Simulation summary

Q: What does transition-state theory on r2SCAN+rVV10 give for tricarbonyl(1,3-cyclohexadiene)ruthenium adsorbed on clean W(110) (10 Pa gas pressure, 1.13 nm² cell)?
A: The log10 of the equilibrium fractional coverage by the intact molecule, ignoring reactions (250 °C) is 0.0.

Q: What does transition-state theory on ωB97M-V//r2SCAN+rVV10 give for HfCl4 adsorbed on a full inhibitor layer of butanoic acid (bound by nPrCOOH + OH* → C4H7O2* + H2O; 3.4 per nm²) on amorphous SiO2 with 4.1 OH per nm² (1.45 nm² cell, gas at 10 Pa) (remark: not checked against measurements; one patch of a glass that a learned potential made; the slab has a lower form; with estimated vibrations)?
A: The log10 of the equilibrium fractional coverage by the intact molecule, ignoring reactions (250 °C) is 0.0.

Task: estimate the transition-state theory on optB88-vdW//r2SCAN+rVV10 result for dicarbonyl(methylcyclopentadienyl)(nitrosyl)molybdenum adsorbed on clean Ru(0001) (10 Pa gas pressure, 1.01 nm² cell) (remark: not checked against measurements).
Answer: log10 of the equilibrium fractional coverage by the intact molecule, ignoring reactions (250 °C) 0.0

Q: What does transition-state theory on r2SCAN+rVV10 give for HfCl4 adsorbed on a full inhibitor layer of ethanethiol (bound by EtSH + OH* → C2H5S* + H2O; 3.3 per nm²) on amorphous HfO$_{2}$ surface with an OH density of 6.7 nm⁻² (10 Pa gas pressure, 1.19 nm² cell) (remark: not checked against measurements; one patch of a glass that a learned potential made; with estimated vibrations)?
A: The log10 of the equilibrium fractional coverage by the intact molecule, ignoring reactions (250 °C) is -0.6.

Task: estimate the transition-state theory on HSE06-D3(BJ)//r2SCAN+rVV10 result for H2O adsorbed on a full inhibitor layer of ethanol (bound by EtOH + OH* → C2H5O* + H2O; 5.4 per nm²) on amorphous Al$_{2}$O$_{3}$ surface with an OH density of 7.2 nm⁻² (10 Pa gas pressure, 1.11 nm² cell) (remark: r2SCAN+rVV10 missed its lab check on layers' densities and losses; one patch of a glass that a learned potential made; the reference surface relaxed to a lower form; the slab has a lower form).
Answer: log10 of the equilibrium fractional coverage by the intact molecule, ignoring reactions (250 °C) -5.3

Q: What does transition-state theory on HSE06-D3(BJ)//r2SCAN+rVV10 give for 1,2,4-triazole adsorbed on amorphous Si$_{3}$N$_{4}$, surface groups: 4.3 NH$_{2}$/nm² + 4.3 NH/nm² (10 Pa gas pressure, 1.16 nm² cell) (remark: not checked against measurements; one patch of a glass that a learned potential made; the slab has a lower form)?
A: The log10 of the equilibrium fractional coverage by the intact molecule, ignoring reactions (250 °C) is -2.9.

Q: What does transition-state theory on r2SCAN+rVV10 give for HfCl4 adsorbed on hydroxylated (0001) face of hexagonal La$_{2}$O$_{3}$ at an areal OH density of 10.0 nm⁻² (10 Pa gas pressure, 1.20 nm² cell) (remark: not checked against measurements; includes a rearrangement of the surface; the slab has a lower form; the surface has many forms, and lower ones may exist)?
A: The log10 of the equilibrium fractional coverage by the intact molecule, ignoring reactions (250 °C) is 0.0.

Q: What does transition-state theory on r2SCAN+rVV10 give for pentakis(dimethylamido)tantalum adsorbed on a full inhibitor layer of acetic acid (bound by AcOH → C2H3O2* + ½ H2; 6.7 per nm²) on clean Cu(111) (10 Pa gas pressure, 1.48 nm² cell) (remark: not checked against measurements; with estimated vibrations)?
A: The log10 of the equilibrium fractional coverage by the intact molecule, ignoring reactions (250 °C) is -10.9.

Task: estimate the transition-state theory on optB88-vdW//r2SCAN+rVV10 result for bis(cyclopentadienyl)ruthenium adsorbed on a full inhibitor layer of acetylacetone (enol) (bound by Hacac → C5H7O2* + ½ H2; 3.4 per nm²) on clean (100)-oriented TiN surface (10 Pa gas pressure, 1.78 nm² cell) (remark: not checked against measurements; with estimated vibrations).
Answer: log10 of the equilibrium fractional coverage by the intact molecule, ignoring reactions (250 °C) -6.3

Q: What does transition-state theory on optB88-vdW//r2SCAN+rVV10 give for MoCl5 adsorbed on clean Mo(110) (10 Pa gas pressure, 1.12 nm² cell) (remark: not checked against measurements; a lower, reacted state exists; its electronic state is in doubt)?
A: The log10 of the equilibrium fractional coverage by the intact molecule, ignoring reactions (250 °C) is 0.0.